Simulation summary

With GGA-PBEsol, we obtain for AgMgBr3 in R-3 (remark: without LO-TO splitting) a highest optical phonon frequency at Γ of 267 cm-1. With PET-OMAD-S (machine-learned potential), we obtain for In2NaKIBr3 in Pm a V/N of 34.3 Å³/atom. With HSE, we obtain for BeGeSb2 in I-42d an E_f of -0.02 eV atom⁻¹. Calculations on GaInSb2 in Pmn2_1 with HSE yield a calculated minimum vertical band gap of 0.322 eV. Experimentally, Ga0.5In0.5Sb (alloy, F-43m) has a band gap of 0.34 eV. With r²SCAN, we obtain for Ni8MoCr in P4/m an E_f of 0.03 eV atom⁻¹. With GGA-PBEsol, we obtain for CaSr3N2F2 in R-3m (remark: doubtful) a hole effective mass mh* harmonically averaged over directions of 2.054 m₀. With GGA-PBEsol, we obtain for AlGa2InSb4 in C2/m a minimum optical phonon frequency ω_min at the Γ point (imaginary modes negative) of 46.14 cm-1. Calculations on MoWHfTa in P4mm with r²SCAN yield a calculated band gap of 0.00 eV. Calculations on Hf2Hg3Cs2S8 in P-1 with GGA-PBEsol yield a bulk modulus B of 17 GPa. With r2SCAN+D3(BJ), we obtain for Al3InTe4 in P6_3mc an a-axis length of 4.131 Å, a c of 35.02 Å, a theoretical density of 4.532 g/cm³ and an average nearest-neighbor distance of 2.659 Å. Calculations on W2C in P-31m with rSCAN yield an E_f of -0.04 eV atom⁻¹. In the lab, W2C (phase not stated) shows a formation enthalpy of -26.359 kJ/mol (298 K). Calculations on RuAl3 in Pm-3n with TM yield an electronic DOS in a window of about ±0.2 eV centered on the Fermi energy of 0.368 states/eV per atom.